| formula | space group | theory | formation energy [eV/atom] |
|---|---|---|---|
| Mg4CdSe5 | R3m | PBEsol | -1.08 |
| hexagonal AuBaPt4 | P-6m2, no. 187 | RPA@r2SCAN | -0.50 |